Ti4AuZnC2 in P-6m2 | DFT (r2SCAN) | volume 13.8 Å³ per atom
K2Pt3Te4 in Fmmm | DFT (PBEsol) | theoretical bandgap energy 0.45 eV
NaBiSe2 in R3m | DFT (PBEsol) | C13 19.96 GPa | C33 67.54 GPa | C44 10.94 GPa | Poisson's ratio νH in the Hill approximation 0.304 | longitudinal sound speed in the polycrystalline material 3.162 km s⁻¹ | polycrystalline transverse sound velocity 1.679 km s⁻¹
L12 Ni3Co, +0.8% equibiaxial strain in (001) | DFT (r2SCAN) | maximum distance from Co to its first-shell neighbors 2.486 Å